We ran r2SCAN on a Zn$_7$GaCrSn$_3$ON$_{11}$(130) slab in Pmn2$_1$ (spin-paired calculation) (remark: may be polar) and found that its surface energy is 1.33 J m⁻².